Computed values

According to r²SCAN+D3, BeCH4Br2 [Aem2] has a volumetric mass density of 2.43 g/cc and a formation energy with respect to competing phases of 2 meV atom⁻¹.

According to r²SCAN+rVV10, CuCa2Cl5 [C2/m] has a volumetric mass density of 2.44 g/cc and a cohesive energy of 4.07 eV per atom.

According to rev-vdW-DF2, S2Cl2I2 [C2/c] has a volumetric mass density of 2.94 g/cc and a formation energy with respect to competing phases of 74 meV atom⁻¹.

According to r²SCAN+rVV10, HgBa2Ra2 [Immm] has a volumetric mass density of 5.66 g/cc and a cohesive energy of 1.91 eV per atom.

At the r²SCAN+D4 level, PtBr2 [P21/c] shows a volumetric mass density of 7.52 g/cc and a formation energy with respect to competing phases of 25 meV atom⁻¹. Measurements on PtBr2 (phase not stated) find a density of 6.652 g/cm³.

At the r2SCAN level, CuDy2RbSe4 [Cmcm] shows a volumetric mass density of 6.25 g/cc and a formation energy with respect to competing phases of -21 meV atom⁻¹.

At the r²SCAN+D4 level, WHg2O4 [C2/c] shows a volumetric mass density of 9.53 g/cc and a formation energy with respect to competing phases of -24 meV atom⁻¹.

According to r2SCAN, ThB2 [P6/mmm] has a volumetric mass density of 10.30 g/cc, a formation energy with respect to competing phases of 56 meV atom⁻¹, a cohesive energy of 6.57 eV per atom and an electronic density of states at the Fermi level N(EF) of 0.23 per eV per atom.

According to r²SCAN+rVV10, Li2BaZnAs2 [P21/c] has a volumetric mass density of 4.84 g/cc, a formation energy with respect to competing phases of -26 meV atom⁻¹ and a cohesive energy of 3.17 eV per atom.

According to r²SCAN+rVV10, NiAs-type BeTe has a volumetric mass density of 5.91 g/cc, a formation energy with respect to competing phases of 541 meV atom⁻¹, a cohesive energy of 3.12 eV per atom and an electronic density of states at the Fermi level N(EF) of 0.12 per eV per atom. Measurements on BeTe (F-43m) find a cohesive energy of 661 kJ/mol (heats of formation). Measurements on BeTe (zincblende, F-43m) find a density of 5.09 g/cm³ (calculated density).

At the r2SCAN level, 8H-ZnS [P63mc] shows a volumetric mass density of 4.13 g/cc, a formation energy with respect to competing phases of -599 meV atom⁻¹ and a cohesive energy of 3.19 eV per atom. Experimentally, ZnS (phase not stated) has a density of 4.04 g/cm³. Experimentally, ZnS (sphalerite, F-43m) has a cohesive energy of 3.17 eV per atom.

According to r2SCAN, GaInSr [P63/mmc] has a volumetric mass density of 5.15 g/cc, a cohesive energy of 2.89 eV per atom and an electronic density of states at the Fermi level N(EF) of 0.45 per eV per atom.